Formula; Theory; Stiffness matrix element C33 [GPa]; Stiffness matrix element C44 [GPa]; Stiffness matrix element C66 [GPa]; lab value
gadolinium gallium garnet (Gd3Ga5O12); vdW-DF3-opt2; 263; 82.4; 82.4; C44 90.2 GPa (garnet, single crystal, 293 K, sample labelled [100])